Crystal; Space group; Case; Method; Result
Co7Mo3Nb3; R3m; uniaxial strain ∥ [0001]: +2%, transverse dimensions constant; DFT-LDA; "density of states within about 0.4 eV of the Fermi level 1.221 states/eV per atom; energy relative to the unstrained cell 7.335 meV/atom; uniaxial stress, positive in tension 9.617 GPa"
As3Ga3N4Sb2; P3m1; -; r2SCAN+rVV10; density of states within about 0.4 eV of the Fermi level 0.313 states/eV per atom
HfZr2TiSe8; P2/m; -1% biaxial strain in the (100) plane; rev-vdW-DF2; "density of states within about 0.4 eV of the Fermi level 0.235 states/eV per atom; energy relative to the unstrained cell 1.971 meV/atom; mean in-plane stress, positive in tension -1.237 GPa"
Nb2TaC3; P-6m2; +2.4% biaxial strain parallel to (0001), zero out-of-plane strain; GGA-PBEsol; "density of states within about 0.4 eV of the Fermi level 0.443 states/eV per atom; energy relative to the unstrained cell 26.64 meV/atom; mean in-plane stress, positive in tension 12.92 GPa"